{"compound": "amorphous form of InGaZnO4", "system": "O atom (bonded to 1 In, 1 Ga and 1 Zn at 1.80 to 2.02 Å), no defects, quench #3", "method": "HSE06 on r2SCAN geometries", "remark": "such values missed their lab check; a learned potential made the glass", "¹⁷O quadrupolar coupling constant C_Q [MHz]": 5.44}